PBE run on Sn2GeSi in R3m, neutral Sn-on-Si antisite, 28-atom cell, from the pure elements finished: E_form = -0.2 eV
PBE run on NbVGa6 in C2/m, neutral Ga vacancy (next to 8 Ga, 3 Nb and 1 V), 24-atom cell, from the pure elements (remark: doubtful: it includes the strain energy of another functional's geometry) finished: E_form = 1.0 eV
LDA run on HfWO4 in P4/mmm, neutral Cu interstitial, 24-atom cell, from the pure elements (remark: doubtful: it includes the strain energy of another functional's geometry) finished: E_form = 3.8 eV
vdW-DF-cx run on disodium disulfide in P31m, neutral H in an interstitial position (Hᵢ), S-rich case, periodic cell with 36 atoms (remark: doubtful: it includes the strain energy of another functional's geometry) finished: E_form = 0.5 eV
PET-OMAD-S (machine-learned potential) run on BaSrZrNbO6 in F-43m, neutral Ba vacancy, 40-atom cell, from the pure elements finished: E_form = 2.2 eV
PBE run on GaSc3N4 in P-43m, neutral F interstitial, 32-atom cell, from the pure elements (remark: doubtful: it includes the strain energy of another functional's geometry) finished: E_form = -1.1 eV
PBEsol run on Ga₃AlGeO₈ in Cm, neutral vacancy on the O sublattice (VO) (site 4 of 8), 26-atom cell, chemical potentials of the pure elements finished: E_form = 4.3 eV
PBE run on 1T-platinum ditelluride, neutral Te interstitial (Teᵢ), Pt-rich case, periodic cell with 27 atoms finished: E_form = 3.9 eV
WC run on Ti₂CuAl in Pmmm, neutral vacancy on the Cu sublattice (VCu), 32-atom cell, chemical potentials of the pure elements (remark: doubtful: it includes the strain energy of another functional's geometry) finished: E_form = 2.2 eV
vdW-DF2 run on Mg4HfZrO8 in C2/m, neutral Hf-on-Mg antisite (4-fold site), 28-atom cell, from the pure elements (remark: doubtful: it includes the strain energy of another functional's geometry) finished: E_form = 2.5 eV
r2SCAN+D3(BJ)-ATM run on B2 ZrRu in Pm-3m, neutral Zr-on-Ru antisite, 32-atom cell, Zr-rich (remark: doubtful: it includes the strain energy of another functional's geometry) finished: E_form = 1.5 eV
r²SCAN run on silicon(IV) oxide in C2, neutral vacancy on the O sublattice (VO) (site 2 of 5), O-rich case, periodic cell with 36 atoms finished: E_form = 5.9 eV
WC run on fluorite-type cobalt disilicide in Fm-3m, neutral Si-on-Co antisite defect (SiCo), Si-rich case, periodic cell with 24 atoms (remark: doubtful: it includes the strain energy of another functional's geometry) finished: E_form = 0.5 eV
PBEsol run on calcium difluoride in Fm-3m, neutral vacancy on the Ca sublattice (VCa), Ca-rich case, periodic cell with 24 atoms finished: E_form = 14.0 eV
r²SCAN run on zinc germanium diarsenide in R3m, neutral Li in an interstitial position (Liᵢ), 28-atom cell, chemical potentials of the pure elements (remark: doubtful: it includes the strain energy of another functional's geometry) finished: E_form = -0.8 eV
PBEsol run on zinc metasilicate in R32, neutral vacancy on the Si sublattice (VSi), 40-atom cell, chemical potentials of the pure elements finished: E_form = 11.3 eV
PBE run on zincite (zinc monoxide), neutral Li in an interstitial position (Liᵢ), Zn-rich case, periodic cell with 36 atoms finished: E_form = -0.2 eV
r²SCAN run on Ba2ScTaO6 in P4/mmm, neutral O vacancy (next to 2 Sc), 30-atom cell, from the pure elements finished: E_form = 5.9 eV
MACE-MPA-0+D3(BJ) (machine-learned potential) run on ordered ZnS₀.₅Se₀.₅ in P-4m2, neutral S-on-Se antisite defect (SSe), 32-atom cell, chemical potentials of the pure elements finished: E_form = -0.4 eV
PET-OMat-S (machine-learned potential) run on ordered WSe₁.₅Te₀.₅ in P3m1, neutral vacancy on the Se sublattice (VSe) (site 1 of 3), 24-atom cell, chemical potentials of the pure elements (remark: doubtful: it includes the strain energy of another functional's geometry) finished: E_form = 3.2 eV
PBE run on KRbSn2O3 in R-3m, neutral Sn vacancy, 28-atom cell, from the pure elements (remark: doubtful: it includes the strain energy of another functional's geometry) finished: E_form = 4.1 eV
r²SCAN run on AlGa2As3 in I-4m2, neutral Ga-on-Al antisite, 54-atom cell, from the pure elements (remark: doubtful: it includes the strain energy of another functional's geometry) finished: E_form = 0.4 eV
PET-OMat-S+D3(BJ) (machine-learned potential) run on ordered MoS₁.₇₅Se₀.₂₅ in P3m1, neutral vacancy on the Se sublattice (VSe), 48-atom cell, chemical potentials of the pure elements finished: E_form = 2.8 eV
SevenNet-0+D3(BJ) (machine-learned potential) run on MgZnSSe in P3m1, neutral vacancy on the Mg sublattice (VMg) (next to 1 S and 3 Se), 48-atom cell, chemical potentials of the pure elements finished: E_form = 4.2 eV